DFT results

According to rVV10, Nb2S7SeSn2 [No. 156] has an energy of formation of -0.74 eV per atom.

According to r²SCAN+rVV10, SbSeSn2Te2 [No. 6] has a density of 6.044 g/cm³, a mean distance to the nearest neighbour of 2.784 Å, a lattice constant a of 8.665 Å, a lattice constant b of 4.044 Å, a lattice constant c of 10.88 Å and a β of the conventional cell of 91.72 °.

At the AM05 level, Al3CoNi3Pt [No. 38] (remark: doubtful: it includes the strain energy of another functional's geometry) shows an energy of formation of -0.53 eV per atom.

At the DFT (r2SCAN) level, IrNb [No. 51] shows a density of states within about 0.4 eV of the Fermi level of 0.817 states/eV per atom.

According to DFT (r2SCAN), Ba2GePt4Sb3 [No. 115] (ε_biax = +1.6% in the (110) plane) has a volume of 23.8 Å³ per atom.

At the TM level, Fe2Si2U [No. 139] (ε_biax = +2.25% in the (001) plane) shows a net moment of 0.25 μB per atom.

At the DFT (r2SCAN) level, SnU [No. 166] (+2.4% axial strain along [0001] at fixed cross-section) shows a net moment of 1.19 μB per atom.

At the hybrid DFT (HSE06) level, CSi4Sn5 [No. 44] shows a calculated band gap of 0.00 eV.

According to hybrid DFT (HSE06), Au4Cr3Pt [No. 10] (uniaxial strain ∥ [100]: +2.4%) has a calculated band gap of 0.00 eV.

According to DFT (PBEsol), CdF6MgRb2 [No. 225] (ε_biax = -1% in the (001) plane) has a volume of 14.9 Å³ per atom.

According to DFT (PBEsol), Ag3FrK2Sb2 [No. 166] (remark: doubtful) has a mean electronic relative permittivity of 9.245 and a long-wavelength refractive index (mean over directions) of 3.041.

According to DFT (r2SCAN), ordered In0.8Ga0.2As [No. 82] (at the lattice parameters of In4GaP5) has a mean distance to the nearest neighbour of 2.464 Å and a mean distance from the As site to its 4 nearest neighbours of 2.519 Å.

According to hybrid DFT (HSE06), ordered Sc0.6Ga0.4N [No. 119] (ε_biax = -3.6% in the (001) plane) has a calculated band gap of 2.86 eV.

According to DFT (PBEsol), GaNa3Te4 [No. 121] has a lowest optical phonon at the zone centre (negative if imaginary) of -35.05 cm⁻¹.

At the hybrid DFT (HSE06) level, Ga2Al4N5P [P3m1] shows a calculated band gap of 0.00 eV.

According to DFT (PBEsol), GaInLa4N2 [No. 187] (at the lattice parameters of Sc4InGaN2) has an elastic constant C33 of 348.1 GPa, an elastic constant C44 of 36.33 GPa, a Poisson's ratio (Hill average) of 0.457, a longitudinal speed of sound in a polycrystal of 4.749 km/s, a transverse speed of sound in a polycrystal of 1.330 km/s and an elastic Debye temperature of 179.0 K.

At the DFT (PBEsol) level, Ba3Mn2S6 [No. 139] (FM spin arrangement) shows a net moment of 0.73 μB per atom.

At the PET-OMat-S (machine-learned potential) level, Ge4Sc8Se3Te [No. 166] shows a bulk modulus of 69 GPa.

At the HSE12 level, Ge2HfNb [No. 187] (P = 5 GPa) shows a calculated band gap of 0.00 eV.

According to PET-OMat-S (machine-learned potential), Ni2ScZn [No. 123] (remark: without LO-TO splitting) has a top optical phonon of 291 cm⁻¹.

At the hybrid DFT (HSE06) level, Ta5C3P2 [R-3m] shows an energy of formation of -0.84 eV per atom.

At the SevenNet-l3i5 (machine-learned potential) level, ordered Cd0.25Mg0.75O [No. 166] shows a lowest optical phonon at the zone centre (negative if imaginary) of 101.8 cm⁻¹.

According to optPBE-vdW, Mo2NbW5 [No. 65] has a density of states within about 0.4 eV of the Fermi level of 0.501 states/eV per atom.

According to hybrid DFT (HSE06), Sc2Ag2Cu2MgIn [P-4m2] has a volume of 18.0 Å³ per atom.

At the DFT (PBEsol) level, AuCuO [No. 11] (ε_biax = -1% in the (100) plane) shows a calculated band gap of 0.15 eV.

According to PET-OMat-S (machine-learned potential), Ag3Pt [No. 139] (at the lattice parameters of PtZn3) has an elastic constant C44 of 91.29 GPa and a Poisson's ratio (Hill average) of 0.402.

According to DFT (PBEsol), CuPt2Zn [No. 225] has a density of 15.94 g/cm³, a mean distance to the nearest neighbour of 2.599 Å, a lattice constant a of 6.003 Å and a shortest distance from Pt to another atom of 2.599 Å.

According to DFT (r2SCAN), Cu4Pd3Sn3 [P3m1] has a density of 8.763 g/cm³, a mean distance to the nearest neighbour of 2.507 Å, a lattice constant a of 4.121 Å, a lattice constant c of 11.98 Å and a mean distance from the Pd site to its 10 nearest neighbours of 2.828 Å.

At the DFT (r2SCAN) level, Co4Ir3Ru [No. 47] shows a density of states within about 0.2 eV of the Fermi level of 1.160 states/eV per atom, a spin polarisation near the Fermi level of -5.79 % and a largest spin moment on one atom of 1.373 μB.

According to HISS, Hf3Zr2VN6 [P3m1] (+1% biaxial strain in the (0001) plane) has a calculated band gap of 0.00 eV.

According to DFT (PBEsol), MnB4 [Pnnm] has a density of states within about 0.2 eV of the Fermi level of 0.191 states/eV per atom, a spin polarisation near the Fermi level of -14.49 % and a largest spin moment on one atom of 0.536 μB.

According to hybrid DFT (HSE06), Nb8Re [I4/mmm] has an energy of formation of -0.11 eV per atom.